{"formula": "SnNiPt₃Pd₃", "sg": "Amm2", "xc": "SevenNet-0 (machine-learned potential)", "shear modulus (Hill average) [GPa]": 44.10, "Young's modulus (Hill average) [GPa]": 122.5, "highest zone-centre vibration of the computed cell [cm⁻¹]": 167.7, "Poisson's ratio (Hill average)": 0.389, "longitudinal speed of sound in a polycrystal [km/s]": 4.113, "transverse speed of sound in a polycrystal [km/s]": 1.750}
{"formula": "Pt₆Pd₂Ru", "sg": "Immm", "xc": "r²SCAN", "remark": "doubtful", "formation energy [eV/atom]": 0.02}
{"formula": "Pt₃PdS₄", "sg": "P4₂/m", "case": "I(S), substitution level 1/16", "xc": "r²SCAN", "lattice constant a [Å]": 6.507, "lattice constant c [Å]": 6.676, "mean distance from the doped site to its 4 nearest neighbours [Å]": 2.555, "change in volume per atom [%]": 2.942}
{"formula": "GaMnGe", "sg": "P4/nmm", "case": "Sb(Ge), substitution level 1/8", "xc": "r²SCAN", "remark": "doubtful", "net spin moment of the cell [μB]": 25.61}